- SrIn₂O₄ (strontium indate) (Pnma), (001) in-plane biaxial strain of -0.8%: PBE0 calculated Eg 4.3 eV; vs lab value: unstrained SrIn2O4 (tunnel structure, Pnma): band gap = 3.6 eV
- CaPb2WO6 (C2/m): MS-PBEl enthalpy of formation -1.9 eV atom⁻¹
- WRh3 (Pm-3m): PBEsol enthalpy of formation -0.2 eV atom⁻¹
- PbS₄Si (I4̄): GLLB-SC hole conductivity effective mass (directional harmonic mean) 0.827 m_0
- GaAl2BAs4 (Amm2): LDA enthalpy of formation -0.2 eV atom⁻¹
- Mg₃Pt₄Sb₄Y (P4̄3m): r2SCAN bulk modulus B 105 GPa
- Rh2PdAl3 (P4/mmm): r2SCAN (remark: doubtful) ρλ perpendicular to the c-axis 17.32 10⁻¹⁶ Ω m²
- Cu₇Te (Fm3̄m): PBEsol electronic density of states near the Fermi level (within about 0.2 eV) 0.394 states/eV per atom, polycrystalline shear modulus in the Voigt-Reuss-Hill approximation 31.26 GPa, Young's modulus (Voigt–Reuss–Hill average) 87.15 GPa, c11 154.7 GPa, c12 127.9 GPa, c44 54.47 GPa